Calculated properties

formula & symmetry & case & theory & remark & ΔE$_f$(q = -1) with the Fermi energy at the VBM [eV] & ΔE$_f$(q = -2) with the Fermi energy at the VBM [eV] \\
\hline
Cu$_6$NbVTe$_8$ & P$\bar{4}$2m & Cu on the Nb site, in the growth that favours it most & r2SCAN+rVV10 with HSE06 band edges & further charges may be stable & 1.66 & 2.67 \\